Calculated properties

initially bare Si(100), with buckled dimers (p(2×2)), after adding 13.5 F per nm², one impact of a neutral 75 eV Ar atom, incident along the normal, aimed at a point 0.1 Å from the middle of the widest gap between the top atoms, on a line that passes 1.44 Å from F 0.5 Å below the top and 0.89 Å from Si 3.5 Å below the top, slab at 0 K, depths below the host's highest atom, negative above it by r²SCAN molecular dynamics (remark: one trajectory, not a mean) => r(projectile–nearest atom) at t = 0.7 fs 3.25 Å, r(projectile–nearest atom) at t = 4.1 fs 2.89 Å, r(projectile–nearest atom) at t = 7.5 fs 2.65 Å, r(projectile–nearest atom) at t = 10.9 fs 2.14 Å, r(projectile–nearest atom) at t = 14.4 fs 1.76 Å, r(projectile–nearest atom) at t = 17.9 fs 1.66 Å